Simulation summary

α-cristobalite SiO2(101) surface with 4.9 single silanol groups/nm², reaction Al-O-H* + InMe3 → Al-O-InMe2* + CH4 (next cycle's ligand exchange; following O-H* + AlMe3 → O-AlMe2* + CH4 and then O-AlMe2* + H2O → O-AlMe(OH)* + CH4 and then O-AlMe(OH)* + H2O → O-Al(OH)2* + CH4; the grafted Al is bonded to one O and one OH of the surface), cell area 1.63 nm² by RPBE//r2SCAN+rVV10 (remark: not checked against measurements; the reference surface relaxed to a lower form; the starting fragment isn't quite the equation's) => energy of adsorption of the unreacted species (exothermic taken as negative) -0.23 eV, ΔE from infinitely separated reactants to infinitely separated products -1.63 eV, reaction energy ΔEr before product desorption, referenced to the separated reactants -1.54 eV, energy required to desorb the gaseous product -0.09 eV